Computed values

compound  symmetry  functional  imaginary part of the interband dielectric function at 3 eV  imaginary part of the interband dielectric function at 5 eV
AlAu$_2$Ca$_2$  C2/m, #12  DFT-r2SCAN  5.7  5.0